Formula	Symmetry	Case	Theory	E_strain [meV/atom]	Longitudinal stress in uniaxial tension (+) or compression (−) [GPa]
H1 Li1 O1	P4/nmm, No. 129	-1.6% uniaxial strain along [110]	PBE+D3(BJ)	0.683	-1.288